At the rev-vdW-DF2//r²SCAN+rVV10 level, the reaction N-H* + SiH2Cl2 → N-SiH2Cl* + HCl (first ligand exchange) on NH2/H-terminated AlN(10-10), with one NH2 per surface Al and one H per surface N (slab model with a 0.93 nm² lateral cell) (remark: r2SCAN+rVV10 missed its lab check on barriers; a barrierless path may exist; a higher saddle may lie on the way; the saddle may be that of another motion) shows an activation energy from the adsorbed state of 1.23 eV, an ETS − E(separated reactants) of 0.36 eV, a reverse barrier relative to an intermediate state of 1.46 eV and an overall kinetic barrier for reaction and desorption (largest cumulative climb between any state and a later one) of 1.23 eV.
According to HSE06-D3(BJ)//r²SCAN+rVV10, the etch step (*NH)(*O)SiF2 + HF(g) + H2O(g) → (*O)SiF3···*NH2 + H2O(g) (HF adding across the Si-N back bond, with H2O as the proton's relay; once the site has reacted with 1 HF) on a-Si2N2O (1.7 NH2 nm⁻², 3.4 OH nm⁻², 3.4 NH nm⁻²) (Si–F = 1.58/1.60 Å, Si–O = 1.62 Å and Si–N = 1.68 Å at the reacting Si before the step, 1.18 nm² supercell) (remark: r2SCAN+rVV10 missed its lab check on barriers; a lower path may exist; its edge-sharing tetrahedra may be unusually reactive; one patch of a glass that a learned potential made; one site of one small amorphous model; the surface is metastable, as it has a lower form) has an activation energy from the adsorbed state of 1.42 eV and an energy of the transition state with respect to the infinitely separated reactants of 0.19 eV.
According to rev-vdW-DF2//r²SCAN+rVV10, the reaction [C4H7O]* + Mo(PhEt)2 → [C4H7O]Mo(PhEt)* + PhEt (Mo(PhEt)2 = bis(ethylbenzene)molybdenum) at a full inhibitor layer of butanal (bound by butanal → C4H7O* + ½ H2; 5.6 per nm²) on bare TiN(100) (1.78 nm² cell) (remark: not checked against measurements; a higher saddle may lie on the way; from a constrained structure, not a true saddle; its electronic state is in doubt) has an activation barrier from the adsorbed state of 4.93 eV.
According to r²SCAN+rVV10, the reaction Hf(NMe2)4 → Hf(NMe2)3* + NMe2* (Hf(NMe2)4 = tetrakis(dimethylamido)hafnium) on model native oxide of Mo: a-MoO3, 4.1 OH nm⁻² (1.46 nm² of surface per supercell) (remark: this method missed its lab check on barriers; an electron probably moves on adsorption; from a constrained structure, not a true saddle; one patch of a glass that a learned potential made) has an activation barrier from the adsorbed state of 0.94 eV.
According to r²SCAN+rVV10, the reaction Si2H6(g) → SiH3* + SiH3* (dissociative adsorption) at the two atoms of one dimer (bare Si and bare Si) on otherwise H-covered Si(001)-2×1, with one Ge atom just under the site (2.36 nm² cell) (remark: this method missed its lab check on barriers) has an activation energy from the adsorbed state of 0.46 eV, an ETS − E(separated reactants) of 0.01 eV, a reverse activation barrier Ea(rev) of 2.68 eV and an overall energy barrier (largest rise from any state to a later one) of 0.46 eV.
At the HSE06-D3(BJ)//r²SCAN+rVV10 level, the reaction Cl* + H* → HCl(g) (recombinative desorption) at neighbouring atoms of two dimers in one row (Si-Cl and Si-H) on otherwise clean Si0.75Ge0.25(001)(2×1) of an unrelaxed epilayer lattice-locked to silicon, −1.0% biaxial strain (slab model with a 2.36 nm² lateral cell) (remark: r2SCAN+rVV10 missed its lab check on barriers; one random arrangement of the alloy; the saddle may be that of another motion) shows an activation energy barrier (Ea) of 2.20 eV, an activation energy of the reverse reaction starting from the adsorbed products of 0.08 eV and an overall kinetic barrier for reaction and desorption (largest cumulative climb between any state and a later one) of 2.54 eV.
At the RPBE//r²SCAN+rVV10 level, the etch step *MgF + HF(g) → *MgF-F + H (on 1 O) (HF splitting its H-F bond; once the site has reacted with 1 HF) on bare MgO(100) (1.41 nm² cell) (remark: not checked against measurements; a lower path may exist; the saddle may be that of another motion) shows an activation energy from the adsorbed state of 0.59 eV and an energy of the transition state with respect to the infinitely separated reactants of -0.37 eV.
According to HSE06-D3(BJ)//r²SCAN+rVV10, the reaction O-H* + MoOF4 → O-MoOF3* + HF at a full inhibitor layer of aniline (bound by aniline + OH* → C6H6N* + H2O; 4.5 per nm²), less one molecule per cell, on amorphous Al2O3 surface bearing 7.2 OH groups per nm² (1.11 nm² of surface per supercell) (remark: not checked against measurements; a higher saddle may lie on the way; its electronic state is in doubt; one patch of a glass that a learned potential made; the slab has a lower form) has an activation barrier from the adsorbed state of 1.63 eV.
At the ωB97M-V//r²SCAN+rVV10 level, the reaction CH3* + H* → CH4(g) (recombinative desorption) at two neighbouring top atoms (Sc-CH3 and Ga-H) on H-terminated GaN(0001) apart from the reaction site (θ(H) = 3/4, in-plane cell area 1.05 nm²) (remark: r2SCAN+rVV10 missed its lab check on barriers) shows an activation energy barrier (Ea) of 1.76 eV.
At the optB88-vdW//r²SCAN+rVV10 level, the reaction C5H13O2Si* + H* → C3H8 + C2H6O2Si* at a full inhibitor layer of trimethoxy(propyl)silane (bound by Si(nPr)(OMe)3 + H* → SiC5H13O2* + CH4O; 1.6 per nm²) on amorphous Ta2O5 surface bearing 4.7 OH groups per nm² (1.27 nm² of surface per supercell) (remark: r2SCAN+rVV10 missed its lab check on layers' densities and losses; one patch of a glass that a learned potential made; the slab has a lower form) shows a kinetic barrier of 1.83 eV and a reaction energy to the separated products of 0.57 eV.
At the optB88-vdW//r²SCAN+rVV10 level, the reaction Ti(NMe2)4 → C8H23N4Ti* + H* (by C-H scission; Ti(NMe2)4 = tetrakis(dimethylamido)titanium) on bare W(110) (1.13 nm² cell) (remark: r2SCAN+rVV10 missed its lab check on barriers) shows an activation barrier from the adsorbed state of 0.41 eV and an energy of the transition state with respect to the separated reactants of -2.83 eV.
At the rev-vdW-DF2//r²SCAN+rVV10 level, the etch step (*Si)3Si(CH3) + HF(g) + HF(g) → (*Si)2SiF(CH3) + *SiH + HF(g) (HF breaking the Si-Si back bond, with a second HF as the proton's relay) on silicon (111) with a full monolayer of CH3, one on each top-layer atom (simulation box with 1.15 nm² in-plane area) (remark: r2SCAN+rVV10 missed its lab check on barriers) shows an activation energy from the adsorbed state of 1.80 eV, an energy of the transition state with respect to the infinitely separated reactants of 1.34 eV, a reverse barrier height measured from the adsorbed product state of 1.46 eV and an overall barrier height (greatest energy of any state above any preceding one, desorption steps included) of 1.80 eV.
At the ωB97M-V//r²SCAN+rVV10 level, the reaction N-H* + WOCl4 → N-WCl4(OH)* on amorphous Si3N4 with 4.3 NH2 and 4.3 NH per nm² (1.16 nm² cell) (remark: r2SCAN+rVV10 missed its lab check on barriers; includes a surface proton's move; its edge-sharing tetrahedra may be unusually reactive; one patch of a glass that a learned potential made; other bonds change too; the slab has a lower form) shows an activation barrier from the adsorbed state of 1.47 eV.
According to rev-vdW-DF2//r²SCAN+rVV10, the ligand transfer O* + CCl4 → O-CCl3* + Cl*, which hands Cl to a top Hf atom (originally bonded to 5 O) on clean amorphous HfO2 surface (periodic surface cell, 1.19 nm² in area) (remark: not checked against measurements; a lower path may exist; one patch of a glass that a learned potential made) has an activation energy from the adsorbed state of 0.62 eV, an ETS − E_separated reactants of -0.10 eV, a barrier height for the reverse reaction of 1.59 eV and an overall barrier (largest rise from any state to a later one) of 0.62 eV.
At the HSE06-D3(BJ)//r²SCAN+rVV10 with a ωB97M-V cluster correction level, the etch step (*O)3SiBr + HF(g) → (*O)2SiBrF + *OH (HF breaking the Si-O back bond) on hydroxylated (101) face of α-cristobalite (SiO2) bearing 4.9 Q³ silanols per nm² (simulation box with 1.63 nm² in-plane area) (remark: r2SCAN+rVV10 missed its lab check on barriers) shows an activation energy from the adsorbed state of 1.64 eV, an energy of the transition state with respect to the infinitely separated reactants of 1.07 eV, a backward barrier of 0.32 eV and an overall energy barrier (largest rise from any state to a later one) of 1.64 eV.
At the HSE06-D3(BJ)//r²SCAN+rVV10 level, the reaction CH3(g) + H* → CH4(g) (abstraction by a radical) at a surface P atom on H-passivated InP(001) with a 2×2 reconstruction (one H adsorbed on each dimer, 1.39 nm² slab cell) (remark: r2SCAN+rVV10 missed its lab check on barriers) shows an activation energy from the adsorbed state of 0.03 eV, an ETS − E(separated reactants) of -0.13 eV, an activation energy of the reverse reaction starting from the adsorbed products of 1.48 eV and an overall kinetic barrier for reaction and desorption (largest cumulative climb between any state and a later one) of 0.23 eV.
According to PBE0-D3(BJ) on r²SCAN+rVV10 geometries, the reaction Si-O + NH3 → Si-NH2 + H-O of one molecule with one Si-O bond in silicon oxycarbide (amorphous, 9 at% C, 0 at% H, model formula Si42C10O64) (single 1.67 Å bond picked for low TS energy, attacked Si 4-fold coordinated by O, leaving O 2-fold coordinated by Si, bond angle at that O 158°) (remark: barely checked against measurements; the glass is a bond-switching model; other bonds change too; probably about 0.2 eV too low, to judge by coupled cluster on molecules; includes the molecule's move from another atom, where it may react more easily) has an energy barrier relative to the most stable pre-reaction complex at the bond of 0.66 eV.
According to ωB97M-V//r²SCAN+rVV10 with a CCSD(T) cluster correction, the reaction SiH3(g) + H* → SiH4(g) (abstraction by a radical) at a surface C atom at a step's edge on H-passivated 4H-SiC(0001) surface with bilayer steps (slab model with a 2.62 nm² lateral cell) (remark: r2SCAN+rVV10 missed its lab check on barriers; a barrierless path may exist) has an activation energy from the adsorbed state of 0.80 eV, an ETS − E(separated reactants) of 0.56 eV, an activation energy of the reverse reaction starting from the adsorbed products of 0.31 eV and an overall kinetic barrier for reaction and desorption (largest cumulative climb between any state and a later one) of 0.80 eV.
According to r²SCAN+rVV10, the reaction HfCpCl3 → HfCl3* + C5H5* (HfCpCl3 = trichloro(cyclopentadienyl)hafnium) on clean (111) surface of copper (0.88 nm² of surface per supercell) (remark: this method missed its lab check on barriers) has an activation barrier from the adsorbed state of 1.02 eV and an energy of the transition state with respect to the separated reactants of -0.15 eV.
According to r²SCAN+rVV10, the reaction Si-Si + HF → Si-F + H-Si of one molecule with one Si-Si bond in amorphous SiO_x network with stoichiometry x = 1.5 (represented by Si44O66) (for the bond with the lowest-energy transition state found) (remark: barely checked against measurements; the glass is a bond-switching model; probably about 0.2 eV too low, to judge by coupled cluster on molecules) has an energy barrier relative to the most stable pre-reaction complex at the bond of 0.97 eV.
At the rev-vdW-DF2//r²SCAN+rVV10 level, the etch step CH3F(g) → CH3 (on 1 O) + F (on 1 Ir) (CH3F breaking its C-F bond) on clean IrO2(110) (periodic surface cell, 1.20 nm² in area) (remark: not checked against measurements; a lower path may exist; a structure isn't fully relaxed) shows an activation energy from the adsorbed state of 1.29 eV, an ETS − E_separated reactants of 0.40 eV and a barrier height for the reverse reaction of 2.57 eV.
According to rev-vdW-DF2//r²SCAN+rVV10, the reaction C2H3O* + H2 → C2H4O + H* at a full inhibitor layer of acetic acid (bound by AcOH → C2H3O* + O* + ½ H2; 3.9 per nm²) on clean (110) surface of molybdenum (1.54 nm² of surface per supercell) (remark: r2SCAN+rVV10 missed its lab check on layers' densities and losses) has an activation barrier from the adsorbed state of 0.36 eV, an energy of the transition state with respect to the separated reactants of 0.28 eV, a reaction energy from the separated reactants to the adsorbed products of -0.36 eV, a reaction energy including product desorption, relative to the separated reactants of 0.94 eV, an overall energy change from isolated reactants to isolated products (with annealing of the surface) of 0.81 eV and an energy cost of desorbing the volatile by-product of 1.30 eV.
At the PBE0-D3(BJ) on r²SCAN+rVV10 geometries level, the reaction Si-O + H2O → Si-OH + H-O of one molecule with one Si-O bond in amorphous ZrSiO4 (at one 1.67 Å bond picked for a low transition state, with the attacked Si bonded to 4 O, and the leaving O to 1 Si and 2 Zr at angles of 98° and 105° to the bond) (remark: barely checked against measurements; a learned potential made the glass; other bonds change too; probably about 0.2 eV too low, to judge by coupled cluster on molecules; the search is unsure in glasses with a metal; includes the molecule's move from another atom, where it may react more easily) shows an energy barrier relative to the most stable pre-reaction complex at the bond of 0.68 eV.
According to optB88-vdW//r²SCAN+rVV10, the reaction pyridine → C5H4N* + H* (by C-H scission) on wurtzite-type CoO(0001) surface with a bridging OH coverage of 5.7 nm⁻² (model of the native oxide of Co) (1.40 nm² of surface per supercell) (remark: r2SCAN+rVV10 missed its lab check on barriers; a lower path may exist; includes a rearrangement of the surface; other bonds change too; this method nearly closes the oxide's gap) has an activation barrier from the adsorbed state of 0.97 eV.